Calculated properties

Li2Pb3NpS6 in C2/m, #12 by DFT-r2SCAN → effective electron mass at 8° to the c direction 5.0 m_0, electron mass parallel to the b-axis 8.2 m_0, me* at 8° from the (100) plane normal 16 m_0
K2Cu2NpS4 in C2/m, #12 by DFT-r2SCAN → electron m* (∥ a) 2.5 m_0, electron mass parallel to the b-axis 3.5 m_0, effective electron mass along c* 19 m_0
(NH4)2SrFe(CN)6 in P21/c, #14 by r²SCAN+rVV10 → effective electron mass at 2° to the c direction 3.7 m_0, electron mass parallel to the b-axis 9.1 m_0, me* at 2° from the (100) plane normal 22 m_0
Na4SrSi2Te6 in C2 by r²SCAN+rVV10 → electron mass parallel to the b-axis 0.40 m_0, electron m* at 8° relative to the a axis 0.48 m_0, electron effective mass in a direction tilted 8 degrees from the perpendicular to the ab plane 0.91 m_0
LiV(HPO4)(PO4) in P21, #4 by r²SCAN+U → electron mass parallel to the b-axis 3.1 m_0, me* at 7° from the (100) plane normal 3.6 m_0, effective electron mass at 7° to the c direction 7.7 m_0
Sr3IO6 in R-3, #148 by DFT-r2SCAN → electron effective mass in the ab plane 1.4 m_0, electron effective mass along the c axis 1.2 m_0
K2CuF8 in C2/m, #12 by DFT-r2SCAN → electron mass parallel to the b-axis 1.9 m_0, effective electron mass at 2° to the c direction 5.0 m_0
Cu6Br5Cl in P3m1 by r²SCAN+rVV10 → electron effective mass in the ab plane 0.34 m_0, electron effective mass along the c axis 0.25 m_0
C16H12Cl4N2 in P21/c, #14 by r²SCAN+rVV10 → electron mass parallel to the b-axis 12 m_0, electron m* (∥ a) 31 m_0
Tl2AgBrCl3 in Amm2 by r²SCAN+rVV10 → electron mass parallel to the b-axis 2.2 m_0, electron effective mass along the c axis 4.3 m_0
Ho3AuO6 in P-1 by DFT-r2SCAN → effective electron mass along a direction 7° from [010] 1.0 m_0, electron m* at 19° relative to the a axis 3.2 m_0, electron m* at 8° relative to [10−1] 7.6 m_0
C14H32Gd2O28 in P-1 by r²SCAN+rVV10 → electron m* (∥ a) 35 m_0
Cs2KNp3S8 in R3m, #160 by r²SCAN+rVV10 → electron effective mass in the ab plane 2.8 m_0
Rb3NaNp2Se6 in C2/m by r²SCAN+rVV10 → electron m* (∥ a) 26 m_0, electron mass parallel to the b-axis 28 m_0
Rb3Y2UTe6 in C2/m, #12 by r²SCAN+rVV10 → electron m* (∥ a) 0.41 m_0, electron mass parallel to the b-axis 0.41 m_0, effective electron mass along c* 0.72 m_0
KMnBr4 in P-1, #2 by r²SCAN+U+rVV10 → electron effective mass along the c axis 0.47 m_0, effective mass of electrons normal to the (010) plane 9.7 m_0, electron m* at 13° relative to the a axis 31 m_0
Cd5ZnBr12 in C2/m, #12 by r²SCAN+rVV10 → electron m* (∥ a) 0.28 m_0, electron mass parallel to the b-axis 0.28 m_0, effective electron mass along c* 0.31 m_0
Cu2TcI6 in R-3, #148 by r²SCAN+rVV10 → electron effective mass in the ab plane 1.7 m_0, electron effective mass along the c axis 2.7 m_0
Tl2HfF6 in P-3m1 by DFT-r2SCAN → electron effective mass in the ab plane 0.56 m_0, electron effective mass along the c axis 0.75 m_0
GeBr2 in Cmce, #64 by r²SCAN+rVV10 → electron m* (∥ a) 0.28 m_0, electron mass parallel to the b-axis 0.30 m_0, electron effective mass along the c axis 1.8 m_0
GaCrV2O6 in R3, #146 by r²SCAN+U → electron effective mass in the ab plane 5.7 m_0, electron effective mass along the c axis 2.4 m_0
TcH3C2O2Cl2 in P-1, #2 by r²SCAN+rVV10 → effective electron mass along a direction 6° from [010] 23 m_0, electron effective mass in a direction tilted 15 degrees from the perpendicular to the ab plane 39 m_0, electron m* at 19° relative to the a axis 46 m_0
BaEuCu2Se2F2 in P4mm, #99 by DFT-r2SCAN → electron effective mass in the ab plane 0.28 m_0, electron effective mass along the c axis 0.47 m_0
BiInSnBr6 in P-31c, #163 by r²SCAN+rVV10 → electron effective mass in the ab plane 0.55 m_0, electron effective mass along the c axis 0.58 m_0